rev-vdW-DF2 gives the elementary step MoOCl4(ads) + Si(ads) → MoOCl3(ads) + SiCl(ads) on the Si-terminated (110) surface of Mo5Si3 (remark: this method missed its lab check) a reaction barrier referenced to the separately adsorbed reactants of 1.01 eV. RPBE//rev-vdW-DF2 gives the ScBr3 + AlH2 → AlH2Br + ScBr2 reaction with all species adsorbed on Al/Sc-terminated Al3Sc(111) a reaction barrier referenced to the separately adsorbed reactants of 1.34 eV.